Computed values

Y₄Co₂Sn₅ [C2/m]
functional: SevenNet-0 (machine-learned potential)
remark: without LO-TO splitting
top zone-centre optical mode: 199 cm⁻¹

TaNbAgCo₃ [R3m]
functional: MACE-MPA-0 (machine-learned potential)
remark: without LO-TO splitting
top zone-centre optical mode: 328 cm⁻¹

C₈H₅NiS₅ [P2₁]
functional: rVV10
remark: without LO-TO splitting
top zone-centre optical mode: 3169 cm⁻¹

tetragonal CHN
functional: HSE06+D3
remark: without LO-TO splitting
top zone-centre optical mode: 3207 cm⁻¹

Ti₂CoAl₅ [P4/mmm]
functional: PET-OMat-S (machine-learned potential)
remark: without LO-TO splitting
top zone-centre optical mode: 385 cm⁻¹

BaLiBi [P6₃/mmc]
functional: r²SCAN
remark: without LO-TO splitting
top zone-centre optical mode: 312 cm⁻¹

PrRhNiSnSb [P4/nmm]
functional: PET-OMat-S (machine-learned potential)
remark: without LO-TO splitting
top zone-centre optical mode: 246 cm⁻¹

Lu3Ru2Al [P4/mmm]
functional: PET-OMAD-S (machine-learned potential)
remark: without LO-TO splitting
top zone-centre optical mode: 232 cm⁻¹